GePdZr (P6<sub>3</sub>mc, no. 186) | HISS+SOC | mean atomic volume: 17.5 A^3/atom
Al<sub>4</sub>Ga<sub>2</sub>P<sub>3</sub>Sb<sub>3</sub> (P-4m2, no. 115) | LAK (remark: doubtful: it includes the strain energy of another functional's geometry) | heat of formation: -0.38 eV/atom
Ni6HfGe4 (P-6m2) | DFT-r2SCAN | bulk modulus B<sub>0</sub>: 181 GPa
AlCuTe<sub>2</sub> (Pmn2<sub>1</sub>, no. 31) | SG4 | G<sub>VRH</sub>: 22.12 GPa | Young's modulus (Voigt–Reuss–Hill average): 58.61 GPa | Poisson's ratio from the Hill-averaged bulk and shear moduli: 0.325 | longitudinal sound velocity v<sub>l</sub> (polycrystalline): 3.993 km/s | shear sound speed (polycrystalline): 2.035 km/s
AgCuO<sub>4</sub>Sb<sub>2</sub> (P1, no. 1) | DFT-HSE06 | calculated minimum vertical band gap: 2.669 eV
Hf<sub>3</sub>NbO<sub>8</sub> (Cmmm, no. 65), +4.5% [010] uniaxial strain | DFT-HSE06 | average DOS within approximately ±0.4 eV of the Fermi level: 0.258 states/eV per atom
B<sub>3</sub>NbTa (Amm2, no. 38), under uniaxial strain of +1.5% in the [010] direction, other dimensions fixed | MACE-MPA-0 (machine-learned potential) | E(ε) − E(0): 2.941 meV atom⁻¹ | uniaxial stress (+ tensile, − compressive): 6.086 GPa
6R-Se<sub>2</sub>Ta, -1% [11-20] uniaxial strain | rVV10 | average DOS within approximately ±0.2 eV of the Fermi level: 0.663 states/eV per atom | E(ε) − E(0): 0.899 meV atom⁻¹ | uniaxial stress (+ tensile, − compressive): -1.251 GPa
CdCr<sub>2</sub>O<sub>8</sub>Sr (I-4m2, no. 119) | WC (remark: doubtful: it includes the strain energy of another functional's geometry) | heat of formation: -1.96 eV/atom
BaCu (Pnma, no. 62) | DFT-r2SCAN | average DOS within approximately ±0.2 eV of the Fermi level: 0.617 states/eV per atom
FeNi<sub>2</sub>Ta (P4/mmm, no. 123) | DFT-HSE06 | magnetic moment: 0.22 μB per atom
Au<sub>3</sub>CuEu<sub>2</sub>Sn<sub>4</sub> (C222, no. 21) | DFT-PBEsol | mean atomic volume: 23.2 A^3/atom
GaSc<sub>3</sub> (P6<sub>3</sub>/mmc, no. 194) | SevenNet-0 (machine-learned potential) | mean atomic volume: 21.3 A^3/atom
Ag<sub>4</sub>GaIn (Cmcm, no. 63), (100)-plane biaxial strain: -1.5% | OFR2 | average DOS within approximately ±0.4 eV of the Fermi level: 0.232 states/eV per atom
Al<sub>2</sub>Cu<sub>3</sub>Zn (P4/mmm, no. 123) | PET-MAD-S 1.6 (machine-learned potential) | mean atomic volume: 12.7 A^3/atom
Al<sub>3</sub>As<sub>4</sub>In<sub>4</sub>P<sub>3</sub> (R3m, no. 160), under 1.5 GPa pressure | DFT-r2SCAN | reciprocal of the direction-averaged inverse hole effective mass: 0.228 m₀